Computed values

Compound, Space group, Theory, Density [g/cm³], Energy above competing phases [meV/atom], Cohesive energy [eV/atom], States at Fermi level [per eV per atom]
barium zirconium aluminum telluride (Ba4Zr4Al14Te), "P4/mmm, #123", r2SCAN, 4.14, 140, 4.11, 0.40